Calculations on Ni2HfGa (Fm-3m) with RPBE yield a magnetic moment per atom of 0.0 μB per atom.